First-principles data

r2SCAN predicts that Ba₈PtGa₂ (space group C2/m, no. 12) has a N(EF) of 0.58 per eV per atom.